DFT results

## bare Mo(110) surface, reaction CHO2* → CHO* + O* at a full inhibitor layer of HCOOH (bound by HCOOH → CHO2* + ½ H2; 7.2 per nm²), 1.54 nm² supercell
transition-state theory on rev-vdW-DF2//r2SCAN+rVV10 results
remark: r2SCAN+rVV10 missed its lab check on layers' densities and losses; the product can fall back, so it assumes a further step that takes 1 s; the products may lie far above their lowest places; with estimated vibrations
log10 of the site-normalized net reaction rate in s⁻¹ at 150 °C, with competing channels neglected: -17.7
log10 of the site-normalized net reaction rate in s⁻¹ at 250 °C, with competing channels neglected: -14.4
log10 of the site-normalized net reaction rate in s⁻¹ at 350 °C, with competing channels neglected: -12.2
log10 of the site-normalized net reaction rate in s⁻¹ at 450 °C, with competing channels neglected: -10.5

## amorphous InGaZnO₄ quenched at 270 K/ps, Ga atom (neighbours O at 1.88, 1.94, 2.02 and 2.05 Å; H at 1.59 Å; nearest metal Ga at 3.02 Å; 1.59 Å from the defect) at an O vacancy holding one H (charge -1; as H on metal; the missing O was bonded to 2 In and 2 Ga; nearest metals Ga at 1.8 Å, Ga at 2.3 Å, In at 2.5 Å, Zn at 3.4 Å and In at 3.5 Å)
r²SCAN results
remark: such values missed their lab check; a learned potential made the glass; the structure isn't a minimum in HSE06; it may ionize in a larger cell; metals trap two of the electrons, and in HSE06 such forms are almost never as stable as charge +1; includes a lasting rearrangement of the glass
gallium-71 quadrupolar coupling C_Q: -23.7 MHz
asymmetry parameter of the nuclear quadrupole interaction: 0.23

## gas-phase reaction Sc(OtBu)3 → Sc(OtBu)2 + OtBu
a collision-limit estimate on PBE0-D3(BJ) results
remark: not checked against measurements
upper bound on log10(k∞/s⁻¹) at 200 °C: -32.3
upper bound on log10(k∞/s⁻¹) at 300 °C: -23.3
upper bound on log10(k∞/s⁻¹) at 400 °C: -17.1

## the aqueous cleavage of the Ge-Ge bond of Ge(OGeH3)3-GeH3 (a cluster model of germanium under its native oxide) by water, 3 further explicit waters, in pure water, associative path
LC-ωPBE-D3(BJ)/SMD//B3LYP-D4 results
remark: this method missed its lab check; the change with temperature is unreliable; ωB97M-V's barriers for Ge and SiGe are far above those from measured etch rates
per-bond log10 TST rate (rate in s⁻¹) in water alone at T = 80 °C: -13.5
per-bond log10 TST rate (rate in s⁻¹) in water alone at T = 160 °C: -10.4

## single Ir atom inserted into an amorphous SiCN:H network with 39 at.% H, mean of per-cell minimum-energy sites
PBEsol on r2SCAN geometries results
remark: not checked against measurements; the glass is a bond-switching model; inside a band
trap level E_t − E_v (+1/+3): -0.48 eV

## EtCOOH adsorbed on bare Co(0001), undissociated, 1.19 molecules/nm²
r2SCAN+rVV10 results
remark: this method missed its lab check
adsorption energy E_ads (negative = exothermic): -0.96 eV

## pristine (0001) facet of α-phase Al₂O₃, surface O atom (bonded to 3 Al, and to Zn of the adsorbate; 0.1 Å below the adsorbate-free surface's top heavy atom; one of 2 alike) beside reacted ZnMe2 (split into CH3Zn (on O) and CH3 (on Al)), surface coverage 0.73 nm⁻²
HSE06 ΔSCF on r2SCAN+rVV10 geometries results
remark: its lab check passed, but had no case like this; other products may be lower
oxygen 1s ionisation energy referred to the adsorbate-free surface's vacuum level after calibration against a single measured line: 535.34 eV
O 1s relative binding energy (substrate line set to zero): 0.10 eV

## 4H-SiC:Sb (P63mc, [Sb] = 1.3×10²¹ cm⁻³, 2.78% of C sites), charge-neutral periodic doping, hexagonal site bonded to 4 silicon atoms, cell fixed to the undoped r2SCAN lattice, dopant site symmetry 3m, no spin-orbit interaction
TASK on r2SCAN geometries results
remark: not checked against measurements; another form is close in energy, and other methods may prefer it
number of free electrons per dopant atom: 1

## Ru(Me-amd)(CO) adsorbed on Ru/Si-terminated CsCl-type RuSi(110), Me-amd: N,N'-dimethylacetamidinate
r2SCAN+rVV10//rev-vdW-DF2 results
remark: the same calculation in rev-vdW-DF2 missed its lab check
E_f [Ru(s)/CH₄(g)/NH₃(g)/H₂O(g)/H₂(g) references]: 5.63 eV

## H₂O/anatase TiO₂(001) adsorption system with a bare substrate, coverage 0.78 per nm², reacted: split into OH (on Ti) and H (on O), 1 O-H bond opened
r2SCAN+rVV10 results
remark: the real surface's reconstruction is left out
shortest O_ads–Ti_surf bond distance: 1.86 Å
shortest H_ads–O_surf bond distance: 1.00 Å
d_min(H···O) for O-H···O hydrogen bonds donated by the surface: 1.60 Å

## Co on Se's site in free-standing monolayer 2H-MoSe2
HSE results
remark: such values missed their lab check
trap level E_t − E_v (0/+1): 0.54 eV
trap depth E_c − E_t (0/+1): 1.44 eV
ε(+1/0) vs. vacuum: -5.18 eV
trap level E_t − E_v (-1/0): 1.65 eV
trap depth E_c − E_t (-1/0): 0.32 eV
ε(0/-1) vs. vacuum: -4.07 eV

## amorphous mixed oxide of indium, gallium and zinc in the atomic proportions 1:2:1, O atom (bonded to 3 Ga at 1.84 to 1.93 Å) (the lower in coupling of 2 such), non-defective cell, melt-quench realization 3
HSE06 on r2SCAN geometries results
remark: such values missed their lab check; a learned potential made the glass
electric quadrupole coupling constant C_Q of the O-17 nucleus: 4.71 MHz